Computed values

Calculations on Sc2Nb3Si4 in P2_1/c with r²SCAN yield a field gradient Vzz (Sc) of -1.24 ×10²¹ V/m², a field gradient's asymmetry (Sc) of 0.74, a quadrupole coupling size (Sc) of 6.62 MHz and a highest NQR line (Sc) of 1.33 MHz.
Calculations on CoCr2Te4 in C2/m with r²SCAN yield a field gradient Vzz (Co) of -1.22 ×10²¹ V/m², a field gradient's asymmetry (Co) of 0.28, a quadrupole coupling size (Co) of 12.3 MHz, a highest NQR line (Co) of 2.62 MHz, a field gradient Vzz (Cr) of 0.31 ×10²¹ V/m² and a field gradient's asymmetry (Cr) of 0.19.
With r²SCAN, we obtain for Li4Ge in P2_13 a field gradient Vzz (Ge) of -1.42 ×10²¹ V/m², a field gradient's asymmetry (Ge) of 0.00, a quadrupole coupling size (Ge) of 6.73 MHz and a highest NQR line (Ge) of 1.12 MHz.
Calculations on Ti5Sn2C3 in R-3m with r²SCAN yield a field gradient Vzz (Sn) of -29.3 ×10²¹ V/m² and a field gradient's asymmetry (Sn) of 0.00.
Calculations on CaCoOS in P6_3mc with r²SCAN yield a field gradient Vzz (S) of -2.41 ×10²¹ V/m², a field gradient's asymmetry (S) of 0.17, a quadrupole coupling size (S) of 4.04 MHz and a highest NQR line (S) of 2.03 MHz.
With r²SCAN, we obtain for Nb5Mo4Al in P4/mmm a field gradient Vzz (Al) of -0.86 ×10²¹ V/m², a field gradient's asymmetry (Al) of 0.00, a quadrupole coupling size (Al) of 3.05 MHz and a highest NQR line (Al) of 0.914 MHz.
With r²SCAN+U, we obtain for CoGa2TeO6 in C2/c a field gradient Vzz (Co) of -11.0 ×10²¹ V/m², a field gradient's asymmetry (Co) of 0.36, a quadrupole coupling size (Co) of 112 MHz, a highest NQR line (Co) of 23.7 MHz, a field gradient Vzz (Ga) of 4.47 ×10²¹ V/m² and a field gradient's asymmetry (Ga) of 0.87.
Calculations on inverse spinel NiFe2O4 in Imma with r²SCAN+U yield a field gradient Vzz (Ni) of 1.38 ×10²¹ V/m², a field gradient's asymmetry (Ni) of 0.16, a quadrupole coupling size (Ni) of 5.40 MHz and a highest NQR line (Ni) of 2.71 MHz.
Calculations on Li4CuTeO6 in C2 with r²SCAN+U yield a field gradient Vzz (Cu) of -19.6 ×10²¹ V/m², a field gradient's asymmetry (Cu) of 0.08, a quadrupole coupling size (Cu) of 104 MHz, a highest NQR line (Cu) of 52.1 MHz, a field gradient Vzz (Te) of 2.27 ×10²¹ V/m² and a field gradient's asymmetry (Te) of 0.12.
Calculations on SrAu2Al2 in I4/mmm with r²SCAN yield a field gradient Vzz (Sr) of 3.87 ×10²¹ V/m², a field gradient's asymmetry (Sr) of 0.00, a quadrupole coupling size (Sr) of 28.6 MHz, a highest NQR line (Sr) of 4.76 MHz, a field gradient Vzz (Al) of -0.58 ×10²¹ V/m² and a field gradient's asymmetry (Al) of 0.00.
With r²SCAN, we obtain for ScTi2N in Cmmm a field gradient Vzz (Sc) of -1.77 ×10²¹ V/m², a field gradient's asymmetry (Sc) of 0.09, a quadrupole coupling size (Sc) of 9.39 MHz, a highest NQR line (Sc) of 2.01 MHz, a field gradient Vzz (Ti) of 6.93 ×10²¹ V/m² and a field gradient's asymmetry (Ti) of 0.30.
With r²SCAN, we obtain for Sr2Cu4Ge3Sb in P-4m2 a field gradient Vzz (Sr) of 2.14 ×10²¹ V/m², a field gradient's asymmetry (Sr) of 0.26, a quadrupole coupling size (Sr) of 15.8 MHz, a highest NQR line (Sr) of 2.61 MHz, a field gradient Vzz (Sb) of -18.0 ×10²¹ V/m² and a field gradient's asymmetry (Sb) of 0.00.